Simulation summary

Calculations on electrons in Y4N2Se2S (space group C2/m) with HSE06 with spin–orbit coupling yield a thermopower S with 1e+18 carriers/cm³ at 600 K of -642 uV/K, a thermopower S with 1e+19 carriers/cm³ at 600 K of -444 uV/K, a thermopower S with 1e+20 carriers/cm³ at 600 K of -245 uV/K and a thermopower S with 1e+21 carriers/cm³ at 600 K of -57 uV/K.
Calculations on conduction electrons in orthorhombic KCu<sub>2</sub>NbS<sub>4</sub> (space group Ama2) with r²SCAN with spin–orbit coupling yield a maximum PF/τ at 300 K of 17 ×10¹⁰ W/(m K² s), a maximum PF/τ at 600 K of 21 ×10¹⁰ W/(m K² s) and a maximum PF/τ at 900 K of 21 ×10¹⁰ W/(m K² s).
Calculations on monoclinic WP<sub>2</sub> with PBEsol with spin–orbit coupling yield a plasma frequency of 2.7 eV, a Fermi velocity v<sub>F</sub> (rms) of 0.40 ×10⁶ m/s, an Allen–Dynes logarithmically averaged phonon energy of 24 meV, an Allen–Dynes root-mean-square phonon frequency ω<sub>2</sub> of 30 meV, an Eliashberg function moment 2∫ω α²F(ω) dω of 280 meV² and a phonon energy at which the cumulative electron-phonon coupling λ(ω) reaches half its total of 26 meV.
With r²SCAN, we obtain for cuprostibite (Cu<sub>2</sub>Sb) a phonon free energy at 50 K of 22 meV/atom, a phonon free energy at 100 K of 17 meV/atom, a phonon free energy at 200 K of -8 meV/atom, a phonon free energy at 298 K of -44 meV/atom, a phonon free energy at 600 K of -199 meV/atom and a phonon free energy at 1000 K of -465 meV/atom.